4H-carborundum in P6_3mc, H_i-As_Si complex, hexagonal Si site, spin moment 0 μB in charge state +2 and 1 μB in charge state +1, metastable in charge state +1 | HISS (remark: one charge is never the lowest (negative U); the pair isn't bound at some charges; one vibration describes it poorly; such barriers missed their lab check, and real ones can be far lower) | classical thermal barrier for hole capture from the 1D configuration-coordinate model, starting charge state +1: 0.08 eV
baddeleyite-type hafnium(IV) oxide, V_O-Ca_Hf complex, on O bonded to 3 Hf at 2.08 Å on average, magnetization 0 μB per cell at charge +2 and 1 μB per cell at charge +1, not the lowest-energy form at charge +1 | HISS (remark: one charge is never the lowest (negative U); the host also self-traps holes; such barriers missed their lab check, and real ones can be far lower) | classical thermal barrier for hole capture from the 1D configuration-coordinate model, starting charge state +1: 2.30 eV | Marcus activation energy for hole capture by the defect in charge state +1: 2.10 eV
diamond cubic Si in Fd-3m, Pt on Si's site next to interstitial Li, net spin 1 μB at charge 0 and 2 μB at charge -1 | r2SCAN meta-GGA (remark: the spin is unsure; the carrier changes its orbital on the way; such barriers missed their lab check, and real ones can be far lower) | electron capture barrier E_b (classical, CCD, initial charge state q = 0): 0.00 eV | non-radiative electron-capture barrier by Marcus theory, starting from charge state 0: 0.00 eV | Marcus activation energy for hole capture by the defect in charge state -1: 1.13 eV
wurtzite gallium mononitride in P6_3mc, Li_Ga-B_Ga complex, overall spin moment 1 μB when the defect charge is +1, 0 μB when it is 0, metastable arrangement when it is +1 | r2SCAN meta-GGA (remark: the same atoms are lower as another defect; the spin is unsure; one charge would lose its carrier to a band; such barriers missed their lab check, and real ones can be far lower) | classical thermal barrier for hole capture from the 1D configuration-coordinate model, starting charge state 0: 0.10 eV
monoclinic zirconium(IV) oxide, La_Zr, total magnetization (μB): 3 for q = +2, 2 for q = +1 | HISS (remark: the same atoms are lower as another defect; the host also self-traps holes; from an extrapolated curve; such barriers missed their lab check, and real ones can be far lower) | classical thermal barrier for hole capture from the 1D configuration-coordinate model, starting charge state +1: 0.06 eV | Marcus activation energy for hole capture by the defect in charge state +1: 0.06 eV
HfZrO4 (hafnium zirconate) in Pc, H_i-F_O complex, 1Hf+2Zr-coordinated O site (mean 2.11 Å), net spin polarization 1 μB in the +1 charge state and 0 μB in the 0 charge state, +1 state taken in its metastable configuration | HSE06 hybrid DFT (remark: one charge is never the lowest (negative U); the host also self-traps holes; such barriers missed their lab check, and real ones can be far lower) | classical thermal barrier for hole capture from the 1D configuration-coordinate model, starting charge state 0: 0.04 eV | Marcus activation energy for hole capture by the defect in charge state 0: 0.01 eV
alpha-quartz germanium(IV) oxide in P3_121, V_Ge, overall spin moment 0 μB when the defect charge is -2, 1 μB when it is -3, metastable arrangement when it is -2 | HISS (remark: a lower electronic state was found; one charge is never the lowest (negative U); an unsure charge correction; the carrier changes its orbital on the way; one vibration describes it poorly; such barriers missed their lab check, and real ones can be far lower) | classical thermal barrier for hole capture from the 1D configuration-coordinate model, starting charge state -3: 0.00 eV
corundum (aluminum(III) oxide), Re_Al, total magnetization (μB): 2 for q = 0, 1 for q = -1 | HSE06 hybrid DFT (remark: such barriers missed their lab check, and real ones can be far lower) | electron capture barrier E_b (classical, CCD, initial charge state q = 0): 0.26 eV | non-radiative electron-capture barrier by Marcus theory, starting from charge state 0: 0.20 eV
wurtzite aluminium nitride, As_Al, total magnetization (μB): 1 for q = +1, 0 for q = 0 | HSE06 hybrid DFT (remark: one charge is never the lowest (negative U); one vibration describes it poorly; such barriers missed their lab check, and real ones can be far lower) | electron capture barrier E_b (classical, CCD, initial charge state q = +1): 1.53 eV | non-radiative electron-capture barrier by Marcus theory, starting from charge state +1: 0.26 eV | classical thermal barrier for hole capture from the 1D configuration-coordinate model, starting charge state 0: 1.02 eV | Marcus activation energy for hole capture by the defect in charge state 0: 0.39 eV
zincblende gallium monophosphide in F-43m, Ga_P, total magnetization (μB): 3 for q = +1, 2 for q = 0 | HISS (remark: the spin is unsure; from an extrapolated curve; such barriers missed their lab check, and real ones can be far lower) | electron capture barrier E_b (classical, CCD, initial charge state q = +1): 1.35 eV
low quartz (silicon(IV) oxide), F_i-Hf_Si complex, overall spin moment 1 μB when the defect charge is 0, 0 μB when it is -1, metastable arrangement when it is 0 | DD-r2SCAN (remark: such barriers missed their lab check, and real ones can be far lower) | electron capture barrier E_b (classical, CCD, initial charge state q = 0): 2.33 eV | Marcus activation energy for hole capture by the defect in charge state -1: 0.24 eV
B4 zinc monoxide, V_O-Cu_Zn complex, total magnetization (μB): 1 for q = 0, 0 for q = -1 | DD-r2SCAN (remark: one charge is never the lowest (negative U); the carrier changes its orbital on the way; from an extrapolated curve; such barriers missed their lab check, and real ones can be far lower) | classical thermal barrier for hole capture from the 1D configuration-coordinate model, starting charge state -1: 0.51 eV